DFT results

1. SrCu2Te2 (P-3m1): PBEsol (remark: doubtful) ε(0) 16